We ran r²SCAN+rVV10//rev-vdW-DF2 on the reaction Ni(iPr-dad)* → Ni* + iPr-dad* on Ni(111) (iPr-dad: 1,4-diisopropyl-1,4-diazabutadiene) (remark: the same calculation in rev-vdW-DF2 missed its lab check) and found that its reaction barrier measured from the adsorbed reactant is 0.65 eV.
When the Si adatom on Si-terminated A15 Mo3Si(111) (ideal bulk truncation, energetically most favorable termination) is calculated with PBEsol (remark: the same calculation in r2SCAN missed its lab check on pure metals' adatoms; a lower path may exist; this ideal face wouldn't be stable in equilibrium), the barrier height for migration is 1.34 eV.
We ran CCSD(T)//ωB97X-D3(BJ) on the gas-phase dissociation PMe3 → PMe2 + CH3 (remark: not checked against measurements) and found that its 0 K bond dissociation energy is 3.11 eV.
When ring ligand loss from adsorbed Co(cyclo[C(CHCH3)CHCHCHCH]) to give Co* and cyclo[C(CHCH3)CHCHCHCH]* on the Si termination of CoSi2(111) is calculated with RPBE//rev-vdW-DF2 (remark: the program warned about an electronic state), the reaction barrier measured from the adsorbed reactant is 1.42 eV.
When wurtzite-structure ZnO with 25% of its cation sites occupied by Cd (stress-free, single Zn36Cd12O48 special quasirandom structure, lowest-barrier path found without constraints for polarization reversal in 48 formula units) is calculated with PBEsol (remark: not checked against measurements), the polarization reversal barrier is 51.8 meV per formula unit.
We ran PBEsol on Mn5 cluster adsorbed on monolayer WSe2 (no reaction with the surface) (remark: the same calculation in r2SCAN+rVV10 missed its lab check; its magnetic state differs between methods) and found that its energy of the heaped or upright form less the flat-lying form is -1.06 eV.
We ran ωB97M-V//ωB97X-D3(BJ) on the gas-phase dissociation SiF(OEt)⁻ → SiF⁻ + OEt (remark: not checked against measurements; a structure keeps a stray imaginary mode; the ion is at best metastable) and found that its energy of dissociation at 0 K is 4.12 eV.
When a Zn atom (bonded to 5 O at 2.00 to 2.24 Å) in non-crystalline In-Zn oxide of metal composition In:Zn = 1:2 (defect-free quenched configuration #2) is calculated with r²SCAN (remark: such values missed their lab check; a learned potential made the glass), the C_Q(⁶⁷Zn) is -10.6 MHz and the EFG asymmetry parameter η is 0.71.
We ran a collision-limit estimate on PBE0-D3(BJ) on the gas-phase reaction AlH3(AsH3) → AlH3 + AsH3 (remark: not checked against measurements) and found that its log10 of an upper bound on the high-pressure rate constant in s⁻¹ at 200 °C is 10.2, its log10 of an upper bound on the high-pressure rate constant in s⁻¹ at 300 °C is 11.2 and its log10 of an upper bound on the high-pressure rate constant in s⁻¹ at 400 °C is 11.9.
We ran ωB97M-V//ωB97X-D3(BJ) on the gas-phase dissociative ionization e⁻ + MoCpCl(CO)2 → MoCpCl(CO) + CO⁺ + 2 e⁻ (remark: not checked against measurements; a ground state's spin is unsure) and found that its 0 K thermochemical threshold energy is 15.58 eV.
We ran PBEsol on P at the Σ5 (001) twist grain boundary in fcc Cu (one solute atom per 0.64 nm²) (remark: only its sign in r2SCAN was checked against measurements) and found that its effect of solute on work of separation, per solute atom, Rice-Wang (positive = cohesion-enhancing, negative = embrittling), ground-state solute site on either fracture surface is -0.57 eV.
We ran r²SCAN+rVV10 on MoCl5 adsorbed on a full inhibitor layer of butanethiol (bound by BuSH + OH* → C4H9S* + H2O; 4.1 per nm²), less one molecule per cell, on amorphous MoO3 with 4.1 OH per nm² (a model of molybdenum's native oxide) (1.46 nm² cell) (remark: not checked against measurements; one patch of a glass that a learned potential made) and found that its adsorption energy of the intact molecule, negative when bound is -0.87 eV.
We ran ωB97M-V without VV10//ωB97X-D3(BJ) on gaseous SF2 (name: sulfur difluoride) and found that its magnitude of the dipole moment is 1.09 D.
We ran HSE06 on r²SCAN+rVV10 geometries on a free-standing (111) slab of polar orthorhombic (Pca21) ZrO2 with 3 cation layers (polar c axis, 46 Å² surface cell with 4 H2O adsorbed per face and 1 H⁺ moved from the P+ face to the P− face) (remark: not checked against measurements; some molecules are loosely bound and turn easily; sensitive to the arrangement of H) and found that its vacuum level of the positively polarized surface relative to the negatively polarized surface is 0.64 eV and its IE shift vs. bare film (from bulk Ev, avg. of both faces) is -1.47 eV.
When the reaction Si-O + H2O → Si-OH + H-O of one molecule with one Si-O bond in amorphous-phase Na2Si2O5 (at a representative 1.63 Å Si–O bond, with the attacked Si coordinated by 4 O, and the leaving O by 2 Si and 1 Na at 117° and 122° to that bond) is calculated with r²SCAN on r²SCAN+rVV10 geometries (remark: barely checked against measurements; a learned potential made the glass; other bonds change too; probably about 0.2 eV too low, to judge by coupled cluster on molecules; the search is unsure in glasses with a metal; the highest of 2 saddles; a higher saddle may lie on the way), the transition state energy ETS (referenced to the free gas and pristine glass) is 1.38 eV.
We ran B2GP-PLYP-D3(BJ)//ωB97X-D3(BJ) on the gas-phase dissociative electron attachment e⁻ + Sb(vinyl)Cl2 → Sb(vinyl)Cl⁻ + Cl (remark: not checked against measurements) and found that its 0 K thermochemical threshold energy is 1.75 eV.
We ran r²SCAN+rVV10 on the reaction [C6H5N]H* + HfCl4 → [C6H5N]HfCl3* + HCl at a full inhibitor layer of aniline (bound by aniline → C6H6N* + H*; 2.7 per nm²) on bare NiSi(010), in the setting Pnma, whose b is the shortest axis (1.13 nm² cell) (remark: not checked against measurements; other bonds change too; the slab has a lower form) and found that its E(separated products) − E(separated reactants) is -0.08 eV.
We ran B2GP-PLYP-D3(BJ)//ωB97X-D3(BJ) on gaseous ZnEt(iBu) (name: ethyl(isobutyl)zinc) and found that its first vertical ionization energy is 8.48 eV.
We ran optB88-vdW//rev-vdW-DF2 on N2H4/Ru(10-15) (remark: the same calculation in rev-vdW-DF2 missed its lab check) and found that its ΔE_ads (negative for stable adsorption) is -2.00 eV and its E_f (vs. NH3(g), H2(g)) is -0.12 eV.
When one Nb atom on unsupported monolayer h-BN with one missing N atom is calculated with r²SCAN+rVV10 (remark: not checked against measurements; a trap on the path costs more to leave), the Eb(top→bottom) through the sheet, referenced to the landing site is 2.71 eV and the penetration barrier from below, relative to the landing site is 2.71 eV.
We ran PBE0-D3(BJ)//ωB97X-D3(BJ) on gaseous SiH2(SH) (name: dihydrido(sulfanyl)silicon) (remark: not checked against measurements) and found that its first vertical ionization energy is 8.25 eV, its AIE is 7.40 eV, its vertical first electron affinity is 0.87 eV, its adiabatic EA is 1.62 eV and its vertical detachment energy (VDE) of the anion is 2.24 eV.
When a Ga atom (neighbours O at 1.83, 1.84 and 1.89 Å; nearest metal Ga at 2.82 Å; 3.1 Å from the defect) with the most spin in its sphere at an O vacancy holding one H (charge 0; as H on metal; the missing O was bonded to 3 Ga; nearest metals Ga at 1.8 Å, Ga at 2.0 Å, Ga at 2.7 Å, Ga at 3.1 Å and Ga at 3.4 Å) in non-crystalline In-Ga oxide of metal composition In:Ga = 1:5 is calculated with HSE06 on r²SCAN geometries (remark: not checked against measurements; a learned potential made the glass; this method's Ga and In couplings were 30 to 70% too small in two measured radicals; the isotropic part lacks core polarization; this form is never the stable one in HSE06), the ⁶⁹Ga isotropic hyperfine coupling constant is 2864 MHz, the ⁶⁹Ga hyperfine tensor principal component with the smallest absolute value is 2787 MHz, the ⁶⁹Ga HFC tensor principal value of intermediate magnitude is 2791 MHz and the largest-magnitude ⁶⁹Ga A-tensor principal component is 3014 MHz.
When NH2NH on acac-precovered Ir(111) (1.9 acac/nm²) (1.61 nm² cell, acac: acetylacetonate) is calculated with r²SCAN+rVV10//rev-vdW-DF2 (remark: the same calculation in rev-vdW-DF2 missed its lab check on clean surfaces; the clean surface's cell may differ in width), the change in adsorption energy relative to the clean surface (positive = weaker binding) is 0.36 eV.
When NH3 on Al-terminated Al3Ta(110) is calculated with rev-vdW-DF2, the d_min(N–Al), adsorbate N to surface Al is 2.10 Å and the length of the N–H bond in the adsorbed state is 1.03 Å.
When cubic SiC (F-43m) (under (111)[11-2] shear, all other stress components relaxed) is calculated with HSE06 on r²SCAN geometries (remark: the same calculation in r2SCAN missed its lab check; another distortion may set in much earlier), the τ_ideal (est. at r2SCAN γ_peak) is 31.3 GPa.
We ran RPBE on r²SCAN geometries on one impact of a neutral 25 eV Ar atom on Mo(110), with half a layer of O in threefold hollows (2×1) (incident along the normal, on a line that passes 0.72 Å from O 1.1 Å above the top and 0.97 Å from Mo 0.1 Å below the top, slab at 0 K, at the moment of the greatest force on the projectile) (remark: not checked against measurements; one trajectory, not a mean) and found that its potential energy U, with U = 0 for the slab at rest and the projectile infinitely far away is 14.93 eV.
We ran r²SCAN-D4/SMD//B3LYP-D4 on the aqueous cleavage of the Si-N bond of SiF3-NHSi(OH)3 (a cluster model of silicon nitride) by HF with H3O⁺ (3 further explicit waters, etchant at 1 mol/L, its parts already together, associative path) (remark: this method missed its lab check) and found that its G(reactant complex) − G(separated reactants) at 25 °C is 19.8 kJ/mol, its ΔG_TS1 referenced to the separate reactants (Si–F bond making and H transfer, T = 25 °C) is 33.7 kJ/mol, its Gibbs energy change from the separated reactants to the first intermediate (adduct) at 25 °C is 14.6 kJ/mol, its Gibbs free energy of the second transition state (H transfer) relative to the separated reactants at 25 °C is 17.8 kJ/mol, its Gibbs free energy of the second intermediate (adduct) relative to the separated reactants at 25 °C is -21.2 kJ/mol and its Gibbs free energy of TS3 (Si–O bond formation with H transfer) relative to the separated reactants at 25 °C is -11.0 kJ/mol.
We ran PBEsol on In on Al's site in RuAl (Pm-3m) (remark: not checked against measurements) and found that its formation energy above that of the most favorable In site, at the Ru-rich extreme where the formation energy of a native defect falls to zero is 0.00 eV, its formation energy above that of the most favorable In site, at the Al-rich extreme where the formation energy of a native defect falls to zero is 1.08 eV and its defect formation energy relative to the lowest-energy In site, with chemical potentials halfway between their extremes is 0.00 eV.
We ran r²SCAN+rVV10 on Hf-substituted wurtzite Al0.67Sc0.33N (cation-site fraction 6.25%) with compensating cation vacancies (cation-site fraction 2.08%) (zero stress, one Al28Sc16Hf3N48 special quasirandom structure (SQS)) and found that its (Z*11 + Z*22)/2 of N, mean, with axis 3 along c is -2.79 e and its mean transverse (Born) effective charge Z*T of N for displacement and polarization along c is -3.00 e.
We ran r²SCAN molecular dynamics on a recoiling N atom in AlN (P63mc) (wurtzite structure, bonded to 4 Al, 192-atom cell at 0 K, kicked along [0.45 -1 0.55 0.56], 32° from pointing at a bonded neighbour, on a line that passes 1.0 Å from the Al atom 1.6 Å ahead, one trajectory after a recoil of 22.6 eV) and found that its distance between the recoiling atom and its original site 293.5 fs into the recoil is 3.73 Å.
When a gain peak (mostly the antisymmetric deformation of CH3 bonded to N) in the infrared difference spectrum (after less before, reacting groups only, field normal to the surface, 20 cm-1 line width) of the step Hf(NEtMe)4 → Hf(NEtMe)3* + NEtMe* on clean β-Si3N4(0001) surface (in-plane cell area of 1.5 nm²) is calculated with r²SCAN+rVV10 (remark: not checked against measurements; the product may have lower forms), the IR band strength gained per cell, quoted for a single line with the same peak height is 21 km/mol.
When an O atom (neighbours Ga at 1.81 Å (which has 4 O), In at 2.08 Å (6 O), In at 2.17 Å (5 O)) in amorphous In-Ga-Zn-O (In:Ga:Zn = 3:1:1) (defect-free quenched configuration #4) is calculated with HSE06 ΔSCF on r²SCAN geometries (remark: not checked against measurements; a learned potential made the glass), the EB(O 1s) − ⟨EB(O 1s, defect-free film)⟩ is -0.11 eV.